Computed values

DFT-r2SCAN run on InGaZnO4 in the amorphous state, Zn atom (bonded to 6 O; 2.58 Å from the defect) at interstitial H (charge +1; as a hydroxyl; nearest metals Zn at 2.3 Å, Zn at 2.3 Å, Zn at 2.6 Å, Zn at 2.6 Å and In at 2.8 Å) (remark: such values missed their lab check; a learned potential made the glass) finished: ⁶⁷Zn quadrupolar coupling constant C_Q = -22.5 MHz, η (EFG) = 0.43